w-aluminium nitride, Cr incorporated on the Al sublattice, charge -2, spin 5/2, about C3v symmetry, nucleus: Al with 4 N at 1.88 to 1.89 Å, 5.1 Å from the atom with the most spin by DFT-HSE06 (remark: the isotropic part lacks core polarization) → isotropic hyperfine parameter a for ²⁷Al 2.56 MHz, ²⁷Al anisotropic hyperfine constant b (A∥ = a + 2b) 0.27 MHz